Simulation summary

[DFT (PBEsol)] rhombohedral In2YNaI6 in R3, rhombohedral: elastic Debye temperature θD = 87.10 K
[DFT (PBEsol)] orthorhombic NaGeNO in Pmmn, orthorhombic: elastic Debye temperature θD = 637.4 K
[DFT (PBEsol)] orthorhombic Al3AuLa2CaGe2 in Amm2, orthorhombic: elastic Debye temperature θD = 301.7 K
[DFT (PBEsol)] tetragonal LaSbO4 in I41/a, tetragonal: elastic Debye temperature θD = 299.2 K
[DFT (PBEsol)] monoclinic In3Tl2Cl2Br3 in Cm, monoclinic: elastic Debye temperature θD = 113.7 K
[HSE06 hybrid DFT] orthorhombic Al3CuNi2 in Cmmm, orthorhombic: elastic Debye temperature θD = 515.0 K
[PBEsol+D4] orthorhombic ordered RbLi2P0.5Sb0.5 in Pmm2, orthorhombic: elastic Debye temperature θD = 234.2 K
[PET-OMat-S (machine-learned potential)] Al2Co3RhNi2 in Fmmm: elastic Debye temperature θD = 364.6 K
[HSE06 hybrid DFT] tetragonal Ru2ZrSc in P4/mmm, tetragonal: elastic Debye temperature θD = 429.3 K
[DFT (PBEsol)] rhombohedral RhAuS2 in R-3m, rhombohedral: elastic Debye temperature θD = 262.0 K
[DFT (PBEsol)] triclinic BiBa4As3O10 in P1, triclinic: elastic Debye temperature θD = 235.4 K
[DFT (PBEsol)] monoclinic LuHOSe in P21/m, monoclinic: elastic Debye temperature θD = 266.3 K
[DFT (PBEsol)] cubic MoNb in Fd-3m, cubic: elastic Debye temperature θD = 397.0 K [observed: Nb0.5Mo0.5 (alloy, bcc, Im-3m): Debye temperature 380 K (calorimetric)]
[DFT (PBEsol)] Ti4Ni4In2SbAs in I-4: elastic Debye temperature θD = 415.6 K
[HSE06 hybrid DFT] Sr4BaS5 in I4/mmm: elastic Debye temperature θD = 314.1 K
[DFT (PBEsol)] monoclinic ZrRb2ClI3Br2 in Cm, monoclinic: elastic Debye temperature θD = 106.4 K
[r2SCAN meta-GGA] monoclinic Nb2PbO6 in C2/m, monoclinic: elastic Debye temperature θD = 367.2 K
[HSE06 hybrid DFT] tetragonal ZnPd2V in P4/mmm, tetragonal: elastic Debye temperature θD = 397.6 K
[DFT (PBEsol)] Cs3RbLi2P2 in Pm: elastic Debye temperature θD = 137.4 K
[SG4] rhombohedral TlRb2KCl6 in R-3, rhombohedral: elastic Debye temperature θD = 125.8 K
[HSE06 hybrid DFT] rhombohedral IrLiAs2O6 in R3, rhombohedral (remark: doubtful: it relaxed to a cell whose proportions differ from the given one's by over 8%): elastic Debye temperature θD = 280.8 K
[PET-OMat-S (machine-learned potential)] rhombohedral Sc2N in R-3m, rhombohedral: elastic Debye temperature θD = 465.8 K
[DFT (PBEsol)] tetragonal Rh2TaMg in P4/mmm, tetragonal: elastic Debye temperature θD = 305.9 K
[BEEF-vdW] orthorhombic ordered In0.75Al0.25As0.5Sb0.5 in Cmm2, orthorhombic: elastic Debye temperature θD = 221.9 K
[vdW-DF2] monoclinic ordered PbSnSeTe0.5S0.5 in Cm, monoclinic: elastic Debye temperature θD = 139.9 K
[HSE06 hybrid DFT] trigonal GaBiAg2O4 in P-3m1, trigonal: elastic Debye temperature θD = 234.8 K
[DFT (PBEsol)] TaIrTiAl in F-43m (remark: not the ground state): elastic Debye temperature θD = 348.5 K
[HSEsol] tetragonal CuPd2Pt in P4/mmm, tetragonal: elastic Debye temperature θD = 288.3 K
[DFT (PBEsol)] rhombohedral ordered Ba0.5Sr0.5Te in R3m, rhombohedral: elastic Debye temperature θD = 180.8 K
[DFT (PBEsol)] orthorhombic Sc3PS2 in Immm, orthorhombic: elastic Debye temperature θD = 540.5 K
[DFT-LDA] cubic SnCa3Se4 in Pm-3m, cubic: elastic Debye temperature θD = 304.0 K
[DFT (PBEsol)] rhombohedral NiYGe2 in R-3m, rhombohedral: elastic Debye temperature θD = 346.7 K